Simulation summary

Task: estimate the r²SCAN+rVV10 result for Fr2SnCl6 (Fm-3m).
Answer: closest Sn–Cl contact distance 2.45 angstrom and closest Fr–Cl contact distance 3.69 angstrom